DFT results

Sr3Ti2ZrO9 (P4/mmm) by DFT-PBE -> density 5.042 g/cm³, mean distance to the nearest neighbour 2.142 Å, lattice constant a 4.036 Å, lattice constant c 12.01 Å, mean distance from the Zr site to its 6 nearest neighbours 2.054 Å
orthorhombic PdNiGeSi (No. 31) by DFT-PBE -> longest distance from Pd to its first shell of neighbours 2.837 Å
2H-CuAlO2 (P63/mmc) by DFT-r2SCAN -> calculated smallest direct gap 2.821 eV
monoclinic Ni₃AuCu₂Sn₂ (No. 6) by DFT-PBEsol (remark: doubtful) -> longest distance from Cu to its first shell of neighbours 2.858 Å